Crystal & Space group & Method & D(E) averaged from about 0.4 eV below to about 0.4 eV above E$_{F}$ [states/eV per atom] \\
\hline
Nb6AlIn & Pm-3 & PBEsol & 1.228 \\